First-principles data

Ta2CoAg (space group Pmm2), same cell size and shape as Mo2CoAg
functional: GGA-PBEsol
calculated band gap: 0.00 eV

Au3InSn2 (space group P4mm)
functional: r2SCAN+rVV10
volume: 21.7 Å³ per atom

Na2AgCl (space group Cmcm)
functional: GAM
formation energy: -0.78 eV per atom

Cs2ThBr6 (space group Fm-3m)
functional: r²SCAN
volume: 40.2 Å³ per atom

PbSi3 (space group P-4m2)
functional: GGA-PBEsol
density of states within about 0.2 eV of the Fermi level: 0.069 states/eV per atom
shear modulus (Hill average): 37.51 GPa
Young's modulus (Hill average): 94.92 GPa
elastic constant C11: 123.1 GPa
elastic constant C12: 29.97 GPa
elastic constant C13: 48.90 GPa

Ti3AuIn2 (space group P4/mmm)
functional: LDA
density of states within about 0.2 eV of the Fermi level: 0.974 states/eV per atom

PdTaF6 (space group C2/m)
functional: r2SCAN+rVV10
volume: 14.3 Å³ per atom

Sc2InS (space group R-3m), -1.5% uniaxial strain along [1-100]
functional: HSE
calculated band gap: 0.00 eV

Al2SiSe (space group R-3m)
functional: MACE-MPA-0 (machine-learned potential)
volume: 18.0 Å³ per atom

HfO3 (space group Cmcm), +1% biaxial strain parallel to (010), zero out-of-plane strain
functional: rev-vdW-DF2
onset of strong absorption (10 per μm): 5.608 eV
reflectance at 589 nm: 12.81 %
refractive index at 589 nm: 2.115
extinction coefficient at 589 nm: 0.000
refractive index at 193 nm: 2.916
extinction coefficient at 193 nm: 0.562

Mg2Ag3Cd3 (space group P-6m2), -1.6% axial strain in the [1-100] direction
functional: PET-OMAD-S (machine-learned potential)
volume: 18.2 Å³ per atom

SrPdS (space group I4_1md)
functional: r²SCAN
volume: 21.6 Å³ per atom

Sr2Ca2SiGe (space group Imma), biaxial ε∥ = -3%, (001) plane
functional: HSE
calculated band gap: 0.65 eV

FeSO4 (space group C2/c), same cell size and shape as CuSO4
functional: HSE
largest spin moment on one atom: 3.704 μB
experiment: unstrained FeSO4 (CrVO4 type, Cmcm): ordered moment = 4.1 μB (for Fe)

Ga5B2N5P2 (space group R3m)
functional: r2SCAN+rVV10
formation energy: 0.00 eV per atom

CrAl (space group Cmcm)
functional: GGA-PBEsol
volume: 12.9 Å³ per atom